Simulation summary

r²SCAN+rVV10 predicts that Mg<sub>3</sub>NF<sub>3</sub> in Pm-3m has a shear modulus of 94 GPa and a Young's modulus of 225 GPa.
r²SCAN+rVV10 predicts that Ag<sub>2</sub>Hg<sub>2</sub>TiF<sub>18</sub> in P-3 has a shear modulus of 5 GPa and a Young's modulus of 15 GPa.
r²SCAN+rVV10 predicts that CaGe2As2 in R-3m has a shear modulus of 46 GPa and a Young's modulus of 108 GPa.
r2SCAN meta-GGA predicts that Ti<sub>3</sub>Au<sub>2</sub>N<sub>2</sub> in R-3m has a shear modulus of 79 GPa and a Young's modulus of 208 GPa.
r2SCAN meta-GGA gives Sr<sub>3</sub>Bi<sub>2</sub>Al<sub>2</sub>O<sub>3</sub> in R32 a shear modulus of 30 GPa and a Young's modulus of 75 GPa.
r²SCAN+rVV10 predicts that CaAl<sub>4</sub>SnSi<sub>4</sub>O<sub>16</sub> in P-3 has a shear modulus of 45 GPa and a Young's modulus of 118 GPa.
r2SCAN meta-GGA predicts that NaSr<sub>6</sub>O<sub>6</sub>F in R-3 has a shear modulus of 48 GPa and a Young's modulus of 121 GPa.
r2SCAN meta-GGA gives Ag<sub>4</sub>Au<sub>4</sub>In in C2/m a shear modulus of 24 GPa and a Young's modulus of 68 GPa.
r²SCAN+rVV10 gives Y<sub>5</sub>Rh<sub>2</sub>Te<sub>2</sub> in Cmce a shear modulus of 27 GPa and a Young's modulus of 73 GPa.
r²SCAN+rVV10 predicts that BiZnHf<sub>2</sub>Ti<sub>3</sub>NbO<sub>16</sub> in P-1 has a shear modulus of 70 GPa and a Young's modulus of 182 GPa.
r2SCAN meta-GGA predicts that PtTi<sub>8</sub>As<sub>4</sub>Te<sub>8</sub> in R-3m has a shear modulus of 38 GPa and a Young's modulus of 97 GPa.
r²SCAN+U gives Mg<sub>2</sub>ZrV<sub>2</sub>O<sub>6</sub> in Pnma a shear modulus of 94 GPa and a Young's modulus of 234 GPa.